rutile CrO2 (P4_2/mnm) by r2SCAN -> E_form -2.2 eV/atom; vs measured: formation enthalpy -582 kJ/mol (298 K)
AgCu2PSe4(101) surface (I-4) by r2SCAN -> γ_surf 0.2 J m⁻²